Simulation summary

compound; symmetry; case; theory; result
PbI2; P6_3mc; two-dimensional structure, 3 layers; PBE+D3(BJ); "average nearest-neighbor distance ⟨dNN⟩ 3.241 Å; out-of-plane distance between the outermost atoms 17.80 Å; average layer spacing d_avg 6.999 Å"
SiMoN2H4; Amm2; two-dimensional structure, 1 layer; HSE06@PBE; theoretical Eg^dir 3.236 eV